- Y<sub>4</sub>Au<sub>3</sub>Zn(110) surface (P4/mmm), 7.5 Å slab: HSE12s calculated energy band gap 0.00 eV
- Mg7BeC16 (Immm), middle pair: HSE06 lattice constant a 9.924 angstrom, unit-cell parameter b 10.74 angstrom, unit-cell parameter c 11.14 angstrom, shortest Be–Be distance 4.962 angstrom
- GeSiS<sub>3</sub> (P2<sub>1</sub>/c), freestanding sheet, layer count 1: r2SCAN+rVV10 energy of cleavage 0.27 J/m²
- Sc<sub>2</sub>N (I4<sub>1</sub>/amd): PET-OMAD-S (machine-learned potential) enthalpy of formation -1.43 eV atom⁻¹
- PbCdSn<sub>2</sub>S<sub>4</sub> (Pm), freestanding sheet, layer count 1: rVV10 electron effective mass m* 0.15 m0
- CdZnSn<sub>2</sub>As<sub>4</sub> (I-4): vdW-DF3-opt1 calculated energy gap between occupied and unoccupied states 0.000 eV
- HgZn4SeTe4 (R3m), (11-20) surface, 6.4 Å film: WC IP 5.34 eV
- TaNb<sub>2</sub>CN<sub>2</sub> (P3m1): HISS D(E) averaged from about 0.4 eV below to about 0.4 eV above E<sub>F</sub> 0.225 states/eV per atom